[PBEsol] ZrCo7 (P-6m2), on the lattice of TiCo7: mean distance to the nearest neighbour = 2.404 Å, mean distance from the Zr site to its 12 nearest neighbours = 2.508 Å
[r2SCAN+rVV10] ZrPt3Se5Te3 (P3m1), +0.75% shear strain between [11-20] and [1-100]: mean distance to the nearest neighbour = 2.633 Å, shortest distance from Se to its first shell of neighbours = 2.533 Å, longest distance from Se to its first shell of neighbours = 2.567 Å
[r2SCAN] Ga4As3Sb (#115), lattice fixed to that of In4As3Sb: mean distance to the nearest neighbour = 2.681 Å, mean distance from the Ga site to its 4 nearest neighbours = 2.696 Å
[r2SCAN+D3(BJ)] LaF2I (#166), +3% biaxial (0001) strain at constant perpendicular cell length: mean distance to the nearest neighbour = 2.648 Å, shortest distance from La to its first shell of neighbours = 2.371 Å, longest distance from La to its first shell of neighbours = 2.733 Å
[r2SCAN+D3(BJ)] C8H8BrNO2 (P21), +4.5% shear strain between [100] and [010]: mean distance to the nearest neighbour = 1.185 Å, shortest distance from O to its first shell of neighbours = 1.227 Å, longest distance from O to its first shell of neighbours = 1.438 Å
[r2SCAN] Ga5Al2As5Sb2 (R3m), +4.5% uniaxial strain along [0001], other dimensions held: mean distance to the nearest neighbour = 2.534 Å, shortest distance from Sb to its first shell of neighbours = 2.603 Å, longest distance from Sb to its first shell of neighbours = 2.745 Å
[PBEsol] Co5Mo (#65): mean distance to the nearest neighbour = 2.456 Å, lattice constant a = 3.530 Å, lattice constant c = 3.526 Å, mean distance from the Co site to its 12 nearest neighbours = 2.490 Å
[r2SCAN] Ge2Sn4Se5Te (P3m1), +1.5% shear strain between [1-100] and [11-20]: mean distance to the nearest neighbour = 2.807 Å, shortest distance from Te to its first shell of neighbours = 2.828 Å, longest distance from Te to its first shell of neighbours = 3.389 Å
[r2SCAN] FeBi2ScO6 (#148), lattice fixed to that of TiBi2FeO6: mean distance to the nearest neighbour = 2.085 Å, mean distance from the Sc site to its 6 nearest neighbours = 2.105 Å
[PBEsol] ReCu4Te3Se (#8), lattice fixed to that of Cu4MnTe3Se: mean distance to the nearest neighbour = 2.445 Å, mean distance from the Re site to its 10 nearest neighbours = 2.730 Å
[r2SCAN] BiYTl2S4 (#10), lattice fixed to that of K2YBiS4: mean distance to the nearest neighbour = 2.883 Å, mean distance from the Tl site to its 6 nearest neighbours = 3.206 Å
[PBEsol] Ti2MnSe4 (#12), uud state: mean distance to the nearest neighbour = 2.533 Å